Computed values

According to DFT-HSE06, a Ga antisite on the P site (Ga_P) in zinc-blende gallium phosphide [F-43m] (charge +1, spin 3/2, about Td symmetry, nucleus: P with 4 Ga at 2.35 to 2.36 Å, 7.72 Å from the atom with the most spin, mean of 12 alike) (remark: the ground state is unsure) has an integrated spin magnetization in the atom's Voronoi volume of 0.015 electrons, a s-projected spin magnetization within the atom's PAW sphere of 0.001 electrons and a PAW-sphere p spin population of the atom of 0.009 electrons. At the PBEsol on HSE06 geometries level, a Sr atom occupying a Hf lattice site neighboring a W atom occupying a Hf lattice site (Sr_Hf–W_Hf) in monoclinic hafnium oxide (charge +1, spin 1/2, about C1 symmetry, nucleus: Hf with 7 O at 2.02 to 2.24 Å, 3.08 Å from the atom with the most spin) (remark: this charge is never the stable one) shows an integrated spin magnetization in the atom's Voronoi volume of -0.004 electrons. According to r2SCAN on HSE06 geometries, a vanadium atom occupying a Si lattice site in beta-silicon nitride (charge 0, spin 1/2, about Cs symmetry, nucleus: Si with 4 N at 1.71 to 1.74 Å, 3.01 Å from the atom with the most spin) has an integrated spin magnetization in the atom's Voronoi volume of 0.006 electrons. At the r2SCAN on HSE06 geometries level, F on O's site next to N on O's site in monoclinic ZrO2 [P21/c] (charge -1, spin 1/2, on the O site with 4 Zr at a mean 2.21 Å and the O site with 3 Zr at a mean 2.09 Å, about C1 symmetry, nucleus: Zr with 7 O at 2.05 to 2.30 Å, 3.3 Å from the atom with the most spin) shows an integrated spin magnetization in the atom's Voronoi volume of 0.066 electrons. According to DFT-HSE06, a Zr atom occupying an Al lattice site neighboring a H interstitial defect (Zr_Al–H_i) in w-aluminum nitride (charge -1, spin 1/2, about Cs symmetry, nucleus: Zr with 1 H at 1.85 Å and 5 N at 2.09 to 2.81 Å, part of the defect and with the most spin) has an integrated spin magnetization in the atom's Voronoi volume of 0.520 electrons, a s-projected spin magnetization within the atom's PAW sphere of 0.038 electrons, a PAW-sphere p spin population of the atom of -0.002 electrons, a N_d↑ − N_d↓ in the atom's PAW sphere of 0.380 electrons and a f-projected spin magnetization within the atom's PAW sphere of 0.001 electrons. At the DFT-HSE06 level, a substitutional Ag atom (Ag_Si) in diamond cubic silicon [Fd-3m] (charge +1, spin 1, about Cs symmetry, nucleus: Si with 4 Si at 2.35 to 2.36 Å, 3.75 Å from the atom with the most spin, mean of 2 alike) (remark: the ground state is unsure) shows an integrated spin magnetization in the atom's Voronoi volume of 0.035 electrons, a s-projected spin magnetization within the atom's PAW sphere of 0.002 electrons, a PAW-sphere p spin population of the atom of 0.014 electrons and a N_d↑ − N_d↓ in the atom's PAW sphere of 0.001 electrons. At the r2SCAN on HSE06 geometries level, Ta on Si's site in 4H-SiC [P63mc] (4H polytype, charge -1, spin 1, on the quasi-cubic site of Si, about C3v symmetry, nucleus: Si with 4 C at 1.88 to 1.90 Å, 4.54 Å from the atom with the most spin, mean of 3 alike) shows an integrated spin magnetization in the atom's Voronoi volume of 0.002 electrons. At the DFT-HSE06 level, a Zr atom occupying a La lattice site neighboring an O-site vacancy (Zr_La–V_O) in hexagonal lanthanum oxide [P-3m1] (charge 0, spin 1/2, on the O site with 4 La at a mean 2.39 Å, about Cs symmetry, nucleus: Zr with 4 O at 2.06 to 2.24 Å, part of the defect and with the most spin) (remark: this charge is never the stable one) shows an integrated spin magnetization in the atom's Voronoi volume of 0.122 electrons, a s-projected spin magnetization within the atom's PAW sphere of -0.003 electrons, a PAW-sphere p spin population of the atom of 0.002 electrons and a N_d↑ − N_d↓ in the atom's PAW sphere of 0.052 electrons.